DFT results

When orthorhombic ordered Ga0.5Al0.5As (100) (#44) (7.4 Å thick) is calculated with LDA (remark: doubtful), the average DOS within approximately ±0.2 eV of the Fermi level is 0.344 states/eV per atom.

When tetragonal Sn2Sc2Mg (#127) is calculated with HSE, the calculated energy band gap is 0.00 eV.